Within PBEsol, a single adatom of W on the Ru(0001) substrate capped with one pseudomorphic Pt layer (remark: the same calculation in r2SCAN+rVV10 missed its lab check on metal adatoms; the added element's arrangement is assumed) is found to have an adsorption energy from the free atom (negative if bound) of -5.258 eV.